* Sc₂GaN₃ (No. 156): GGA-PBEsol energy of formation -1.27 eV/atom